Calculated properties

Ti2PdAl8 [P4/mmm], neutral Al vacancy (site 1 of 3), 44-atom cell, from the pure elements
functional: GGA-PBEsol
remark: doubtful
formation energy: 1.36 eV